r2SCAN gives Cu on Sn's site in rutile SnO2 in P42/mnm (net spin 3 μB at charge 0 and 2 μB at charge -1) (remark: the spin is unsure; from an extrapolated curve; such values missed their lab check) a relaxation energy in charge state 0, from the equilibrium geometry of charge state -1 of 0.33 eV and a mean number of phonons emitted (Huang–Rhys factor) on relaxing in charge state 0 from the charge -1 geometry of 5.4.
HSE06 gives C on O's site next to Nb on Hf's site in monoclinic HfO2 in P21/c (charge 0, spin 1/2, on the O site with 4 Hf at a mean 2.20 Å, about C1 symmetry, nucleus: O with 1 Nb at 2.03 Å and 2 Hf at 2.08 to 2.13 Å, 2.73 Å from the atom with the most spin) (remark: this charge is never the stable one) a p-orbital spin population in the atom's PAW sphere of 0.013 electrons.
r2SCAN gives the polar o-phase of ZrO$_2$ (Pca2₁) ((101) orientation, -3% biaxial strain, uniform P reversal, SA pathway (O across the cation planes) via Pbcm) (remark: not checked against measurements) a switching barrier E$_b$ of 106.8 meV per formula unit and a ½ΔP on switching, c-axis component of 64.9 μC/cm².
r²SCAN+rVV10//rev-vdW-DF2 predicts that Mo(CH2CHCHCH2)3 adsorbed on Mo(110) precovered with 11.4 H per nm² (1.75 nm² cell) (remark: the same calculation in rev-vdW-DF2 missed its lab check on clean surfaces) has an adsorption energy E$_{ads}$ (negative = bound) of -3.74 eV.
rev-vdW-DF2 predicts that an ordered monolayer of the thiol C10H5F17S (R-SH → RS* + H*, R = 1H,1H,2H,2H-perfluorodecyl, H* on a surface anion) on bare AlN(10-10) (2.59 molecules per nm², 2 per cell) (remark: this kind of calculation missed its lab check; such tilts were far too large; a packing with broken molecules is lower, so the layer may not last) has an average cant angle of the tails, measured from the surface normal of 48.5 degrees.
TASK on r²SCAN geometries gives P-4m2 InAlP$_2$ with 3.4×10²⁰ Si atoms/cm³ occupying 3.12% of the Al positions (neutral dopants arranged periodically in an ordered alloy, fixed undoped r2SCAN cell, without spin-orbit interaction) (remark: the same calculation in HSE06 missed its lab check; the sampled k-points may miss some valleys) a Fermi energy measured from the top of the valence band of 2.544 eV, an electron optical mass of 0.542 m₀ and a bare plasma frequency ω$_p$ of 0.930 eV.
PBEsol on HSE06 geometries predicts that a C-on-Si antisite defect complexed with O replacing C in 3C-carborundum (3C polytype, charge +1, spin 1/2, about C3v symmetry, nucleus: Si with 4 C at 1.87 to 1.92 Å, 2.67 Å from the atom with the most spin, mean of 3 alike) (remark: the isotropic part lacks core polarization) has an isotropic HFCC of ²⁹Si of -26.1 MHz and an anisotropic part b of the silicon-29 hyperfine interaction (where A∥ = a + 2b) of -2.11 MHz.
PBE0-D3(BJ)//ωB97X-D3(BJ) predicts that the gas-phase dissociative ionization e⁻ + GeCl3(hfac) → GeCl2(hfac)⁺ + Cl + 2 e⁻ (hfac: hexafluoroacetylacetonato) (remark: not checked against measurements) has a 0 K thermochemical limit for the reaction of 10.27 eV.
B3LYP-D4/C-PCM with no outer waters gives the monoanion [Ge(C$_3$H$_4$O$_3$)(OH)$_3$]⁻ in water solution (trigonal bipyramidal, singlet, ligand bound by 1 alcohol O and 1 carboxyl O; ligand, in any protonation state: L-lactate) a maximum harmonic vibrational wavenumber of 3805 cm⁻¹.
r2SCAN gives interstitial H in Ti5Si3 in P63/mcm (under 1 bar of H2, if no compound forms) (remark: not checked against measurements; beyond the dilute limit, so only a formal value) a log10 of the equilibrium concentration of dissolved H in atoms per host atom at 100 °C of 4.8, a log10 of the equilibrium concentration of dissolved H in atoms per host atom at 400 °C of 0.8 and a log10 of the equilibrium concentration of dissolved H in atoms per host atom at 800 °C of -0.9.
LAK on r²SCAN geometries gives InGaZnO4 (R3m) with P on 11.1% of the Zn sites (1.4×10²¹ cm⁻³) (crystal with Ga and Zn in separate layers, periodic array of neutral dopants, at the undoped r2SCAN lattice, site symmetry m, no spin-orbit coupling) (remark: the same calculation in HSE06 missed its lab check; the host is distorted throughout the cell; another form is close in energy, and other methods may prefer it) an electron optical mass of 0.515 m₀ and a bare plasma frequency ω$_p$ of 1.91 eV.
RPBE//r²SCAN+rVV10 predicts that a neutral Zn atom on In's site in clean InAs(001)-(2×4)β2 (2.96 nm² supercell) (remark: r2SCAN+rVV10 missed its lab check; a carrier lies partly on the slab's underside; may include the trapping of the dopant's carrier) has a segregation energy L6 → L2 (4-fold), negative = favourable of 0.27 eV, an E$_{seg}$(L6→L2, threefold), negative for favourable segregation of -0.08 eV and a layer-6-to-layer-4 segregation energy, negative values favour segregation of -0.02 eV.